Simulation summary

H3PO4-induced splitting of the Si–N bond in a water-solvated silicon nitride cluster (Si(NH2)2(OH)-N(SiH3)2), associative attack at 1 molar etchant, with 3 more water molecules included explicitly / ωB97M-V/SMD//B3LYP-D4 (remark: this method missed its lab check) / Eel(product complex) − Eel(separated reactants): -94.9 kJ mol⁻¹
Cu2O(100) with 5.6×10¹⁴ cm⁻² bridging OH (copper native oxide model), reaction C3H9OSi* + H2 → C3H10OSi + H* at a full inhibitor layer of (dimethylamino)trimethylsilane (bound by SiMe3(NMe2) + H* → SiC3H9* + C2H7N; 2.8 per nm²), A = 1.43 nm² per cell / optB88-vdW//r²SCAN+rVV10 (remark: r2SCAN+rVV10 missed its lab check on layers' densities and losses; a higher saddle may lie on the way) / transition-state energy relative to the separated reactants: 0.91 eV / highest barrier measured from an on-path minimum: 0.63 eV
ruthenium monoaluminide [Pm-3m, No. 221], (310) surface, relaxed 1×1 slab, Ru–Al-terminated on both sides, thickness 16.0 Å, interlayer spacing 0.94 Å at the cleavage plane / r²SCAN (remark: r2SCAN probably overstates the clean faces' magnetism) / vacuum work function: 4.14 eV
HfSiO4 [I41/amd], La on Hf's site / HSE06 / distance between La and its nearest neighbor O in the 0 charge state: 2.28 Å / displacement of La from the lattice site in charge state 0: 0.01 Å / distance between La and its nearest neighbor O in the -1 charge state: 2.29 Å / displacement of La from the lattice site in charge state -1: 0.01 Å